TiAuZn$_2$ in F-43m, no. 216, (110) face, 4.4 Å thin film / BEEF-vdW (remark: doubtful: it includes the strain energy of another functional's geometry) / surface formation energy 1.01 J/m²